First-principles data

DFT (PBEsol) run on Ta4SnC2As [P-6m2] finished: bulk elastic modulus = 205 GPa
DFT (PBEsol) run on Sc3InS [Pm-3m, no. 221] finished: bulk elastic modulus = 83 GPa
HSE06 hybrid DFT run on Co2Al3 [P-3m1] finished: bulk elastic modulus = 156 GPa
DFT (PBEsol) run on Sc2TiAlC [P4/mmm] finished: bulk elastic modulus = 122 GPa